Compound; Space group; Method; Remark; E_mix (ref. Sr₂CrReO₆ and Pb₂CrReO₆, both Fm3̄m) [meV/atom]
cubic SrPbCrReO₆; F4̄3m, No. 216; MACE-MPA-0 (machine-learned potential); doubtful: the cell and its end members may not have kept one structure; 8.917